(102)-oriented Al1 Cu1 Ni1 surface (P4mm, no. 99), ISPIN = 1
functional: r2SCAN
surface energy: 1.88 J/m2

(22-3)-oriented Mg2 Se5 Zn3 surface (C2, no. 5)
functional: r2SCAN
surface energy: 0.47 J/m2